Simulation summary

* Cs2PbSnIBr5 [Pmmm]: DFT (PBEsol) average nearest-neighbor distance around I (CN = 2) 3.023 Å
* Ni2Al5 [P6_3/mmc, No. 194], neutral V_Al (next to 8 Al and 3 Ni), 28-atom cell, Al-rich: DFT-LDA (remark: doubtful: it includes the strain energy of another functional's geometry) ΔE_f 1.0 eV
* (1 1 0) ordered Si1.5Ge0.5C surface [C222_1, No. 20], 4.5 Å film: PW91 (remark: doubtful: it includes the strain energy of another functional's geometry) surface energy per unit area 1.1 J m-2
* cuprostibite (Cu2Sb), Ag_Cu (12-fold site), under -1.5% of biaxial strain in the (001) plane, 1 in 16: r²SCAN+rVV10 (remark: doubtful: it includes the strain energy of another functional's geometry) energy of substitution 0.5 eV
* SiGe4C3 [P-43m, No. 215]: GFN1-xTB (tight binding) maximum zone-centre phonon frequency ω_max of the modelled cell 521.5 cm-1
* ordered Hf0.5Zr0.5C [R-3m, No. 166], neutral O_i, 28-atom cell, from the pure elements: DFT (PBE) (remark: doubtful: it includes the strain energy of another functional's geometry) ΔE_f 1.3 eV
* rhombohedral Be3ZnTe4 [R3m], Ag atom occupying a Be lattice site (site 1 of 3), 1 in 12: DFT-LDA computed widest gap in the density of states around E_F 1.798 eV, computed HOMO-LUMO energy gap ΔE_HL 0.000 eV
* (10-10) Hf2CO surface [R-3m, No. 166], 5.6 Å film: DFT (PBE) WF 4.0 eV
* (1 0 0) BeCdSn2P4 surface [I-4, No. 82], 5.7 Å film: HSE06@PBE ionisation energy 4.9 eV
* V2CN [P4/mmm], (110) surface, 4.1 Å film: DFT-LDA WF 4.2 eV
* ordered Si0.5Ge0.5O2 [C222_1, No. 20]: HSE06 hybrid DFT computed energy gap 6.1 eV
* CaZrTa2O8 [C2], Mo substituting for Ta (site 2 of 2), 1 in 4: WC net spin magnetisation per cell 1 Bohr magnetons, largest on-site spin moment 0.726 Bohr magnetons
* NiPSeS2, free-standing 2D crystal: DFT (PBE) (remark: not the ground state) average nearest-neighbor distance ⟨d_NN⟩ 2.171 Å, z_max − z_min of the atomic positions 3.290 Å, lattice parameter a 5.929 Å, unit-cell parameter b 10.35 Å, mean S NN distance 2.069 Å, mean Se NN distance 2.224 Å
* Sn2S3Te [R-3m]: DFT (PBEsol) enthalpy of formation -0.3 eV/atom
* Fe2CoNi [I-4m2, No. 119]: PET-OMat-S (machine-learned potential) enthalpy of formation 0.0 eV/atom
* Sc2GeSiO7 [Cm, No. 8]: DFT (PBEsol) lattice parameter a 6.477 Å, unit-cell parameter b 8.612 Å, c-axis lattice parameter 4.823 Å, density ρ 3.824 g/cm3, average nearest-neighbor distance ⟨d_NN⟩ 1.753 Å, angle between the a and c axes of the conventional cell 102.4 °